Computed values

Formula & Symmetry & Case & Method & Valence band maximum below the vacuum level [eV] \\
\hline
(001) ordered PbSe0.8Te0.2 surface & I4/mmm, No. 139 & 15.4 Å thick & BEEF-vdW & 4.54 \\